{"compound": "Ti3CN2", "space_group": "#164", "method": "DFT (PBE)", "remark": "without LO-TO splitting", "maximum zone-center phonon frequency (no LO-TO splitting) [1/cm]": 643}